When a surface Ga atom (bonded to 4 O, and to F of the adsorbate; 2.2 Å below the adsorbate-free surface's top heavy atom) beside intact adsorbed SiF4 on clean amorphous InGaZnO4 (coverage 0.86 per nm²) is calculated with PBEsol ΔSCF on r²SCAN+rVV10 geometries (remark: its lab check passed, but had no case like this; one small patch, and a learned potential made the glass), the XPS chemical shift of Ga 2p3/2 from the substrate component is 0.78 eV.

When a gain peak (mostly the antisymmetric deformation of CH3 bonded to N) in the infrared difference spectrum (after less before, reacting groups only, field normal to the surface, 20 cm-1 line width) of the step O-H* + HfCp(NMe2)3 → O-Hf(C5H5)(NMe2)2* + HNMe2 on low-cristobalite SiO2(101) (single-silanol coverage: 4.9 nm⁻²) (1.6 nm² cell) is calculated with r²SCAN+rVV10 (remark: such values missed their lab check in r2SCAN+rVV10; the product may have lower forms), the ω_harm is 1485 1/cm.